crystal & system & theory & remark & result \\
\hline
clean TiN(100) surface & I atom (in I3Si; bonded to Si) of reacted SiI4 (split into I3Si (on Ti) and I (on Ti)), areal coverage of 0.86 per square nanometer & RPBE ΔSCF on r2SCAN+rVV10 geometries & its lab check passed, but had no case like this; other products may be lower; a charge-transfer final state, so the main line may lie higher & I 3d5/2 core-level binding energy relative to E$_F$ (calibrated against one experimental peak) 620.14 eV \\
clean Ge(100)-p(2×2) surface with asymmetric dimers & I atom (bonded to Ge of the surface; one of 2 alike) of reacted SiI4 (split into I2Si (on Ge) and 2 × I (on Ge)), areal coverage of 0.78 per square nanometer & PBEsol ΔSCF on r2SCAN+rVV10 geometries & its lab check passed, but had no case like this; other products may be lower & binding energy E$_b$ of the iodine 3d5/2 level with respect to the vacuum level of the surface without adsorbates (calibrated to one measured line) 623.88 eV \\
fluorinated wurtzite ZnO(10-10), with 11.9 F per nm² & I atom (bonded to 2 Zn of the surface) of reacted SiH2I2 (split into FH2ISi (with F from the slab, with no bond to the surface) and I (on Zn)), coverage 0.75 per nm² & HSE06 ΔSCF on r2SCAN+rVV10 geometries & its lab check passed, but had no case like this; the surface is metastable, as it has a lower form; other products may be lower & binding energy E$_b$ of the iodine 3d5/2 level with respect to the vacuum level of the surface without adsorbates (calibrated to one measured line) 626.64 eV \\
amorphous SiO2 with 4.1 OH per nm² & I atom (in a molecule with no bond to the surface; bonded to Si; one of 4 alike) of intact adsorbed SiI4, coverage 0.69 per nm² & HSE06 ΔSCF on r2SCAN+rVV10 geometries & its lab check passed, but had no case like this; one small patch, and a learned potential made the glass; the surface is metastable, as it has a lower form & binding energy E$_b$ of the iodine 3d5/2 level with respect to the vacuum level of the surface without adsorbates (calibrated to one measured line) 625.86 eV \\
hydroxylated (-111) surface of monoclinic ZrO$_2$ with 4.5 bridging OH groups per nm² & I atom (bonded to Si) of intact adsorbed SiH2I2, areal coverage of 0.75 per square nanometer & r2SCAN ΔSCF on r2SCAN+rVV10 geometries & its lab check passed, but had no case like this; at best metastable, as a reacted form is lower; a bond of the surface opens & binding energy E$_b$ of the iodine 3d5/2 level with respect to the vacuum level of the surface without adsorbates (calibrated to one measured line) 623.27 eV \\
bare Ir(111) slab & I atom (bonded to H, and to Ir of the surface) of intact adsorbed HI, areal coverage of 0.98 per square nanometer & PBEsol ΔSCF on r2SCAN+rVV10 geometries & its lab check passed, but had no case like this; at best metastable, as a reacted form is lower & I 3d5/2 core-level binding energy relative to E$_F$ (calibrated against one experimental peak) 620.67 eV \\
bare Mo(110) & I atom (bonded to 3 Mo of the surface; one of 4 alike) of reacted SiI4 (split into Si (on Mo) and 4 × I (on Mo)), coverage 0.89 per nm² & r2SCAN ΔSCF on r2SCAN+rVV10 geometries & its lab check passed, but had no case like this; other products may be lower & I 3d5/2 core-level binding energy relative to E$_F$ (calibrated against one experimental peak) 620.05 eV \\
bare Rh(111) slab & I atom (bonded to Ti, and to 3 Rh of the surface; one of 3 alike) of intact adsorbed TiI4, areal coverage of 1.01 per square nanometer & RPBE ΔSCF on r2SCAN+rVV10 geometries & its lab check passed, but had no case like this; partly dissociated, with a bond stretched by over 18%; at best metastable, as a reacted form is lower & I 3d5/2 core-level binding energy relative to E$_F$ (calibrated against one experimental peak) 619.94 eV \\
bare Co(0001) slab & I atom (bonded to Hf, and to 2 Co of the surface; one of 3 alike) of intact adsorbed HfI4, areal coverage of 1.19 per square nanometer & RPBE ΔSCF on r2SCAN+rVV10 geometries & its lab check passed, but had no case like this & I 3d5/2 core-level binding energy relative to E$_F$ (calibrated against one experimental peak) 619.98 eV \\
bare CoSi2(111), ending in a Si-Co-Si trilayer & I atom (bonded to Si and Co of the surface; one of 2 alike) of reacted SiI4 (split into I2Si (on Co and Si) and 2 × I (on Co and Si)), coverage 0.91 per nm² & RPBE ΔSCF on r2SCAN+rVV10 geometries & its lab check passed, but had no case like this; other products may be lower & I 3d5/2 core-level binding energy relative to E$_F$ (calibrated against one experimental peak) 619.57 eV \\